DFT results

crystal	system	method	remark	intrinsic activation energy (relative to the adsorbed reactant) [eV]	relative energy of the transition state, with the separated reactants as zero [eV]	E<sub>a</sub>,rev [eV]	overall energy barrier (largest energy rise from any state to any later state) [eV]
Ge(111) capped by a monolayer of Br, one on each topmost Ge	etch step Cl2(g) → Cl (on a further Br) + Cl (on a further Ge), with the surface's Ge-Br parted, which frees BrCl (the first reaction of Cl2 near the Ge-Ge back bond of (*Ge)3GeBr), surface area of 1.25 nm² per cell	r2SCAN+rVV10	this method missed its lab check on barriers; another bond may react more easily	2.20	2.02	2.52	2.20